Hg2FeWO6 in P-1 was studied in r2SCAN+U, where its volume equals 12.2 Å³ per atom.
Within r2SCAN meta-GGA, Tl3CrS4 in I-43m is found to have a density of 6.19 g/cm³, an energy above competing phases of 57 meV/atom, a cohesive energy of 3.23 eV/atom and a states at Fermi level of 0.19 per eV per atom.
Tm2Te4O11 in C2/c was studied in r2SCAN+rVV10 (remark: 4f levels left out), where its computed band gap equals 3.74 eV.
CaIBr (calcium bromide iodide) in Pnma was studied in r2SCAN+rVV10, where its Debye mean of the sound speeds equals 1.78 km/s, its highest sound speed in any direction equals 3.16 km/s, its lowest sound speed in any direction equals 1.37 km/s, its acoustic impedance of a polycrystal equals 11.2 MRayl and its least lattice thermal conductivity at 300 K by Cahill's model equals 0.31 W/(m K).
Pt5Al3 in Pbam was studied in DFT (PBE), where its volume equals 14.9 Å³ per atom.
Within r2SCAN+U+rVV10, KVWBr6 in P3 is found to have a formation energy of -1.10 eV per atom.
CaEr6Rh2Po2 in Imm2 was studied in r2SCAN meta-GGA (remark: 4f moments left out), where its magnetic moment equals 0.12 μB per atom.
Within r2SCANh, PbCdMo2O8 in I-4 is found to have a computed band gap of 2.82 eV.